First-principles data

crystal, symmetry, system, method, remark, substitution energy [eV]
ZrNbN2, No. 164, "Se-on-N substitution (next to 6 Nb), 1 out of 16", PET-OMat-S (machine-learned potential), -, 4.10
Ga2AlNAs2, No. 44, "Bi-on-As substitution (next to 4 Ga), 1 out of 10", r2SCAN, doubtful: it includes the strain energy of another functional's geometry, 2.05
pyrite-type PdAs2, -, "P-on-As substitution, 1 out of 16", r2SCAN, -, 0.01
MoN2, No. 194, "Nb-on-Mo substitution, 1 out of 8", PBE, doubtful: it includes the strain energy of another functional's geometry, -0.45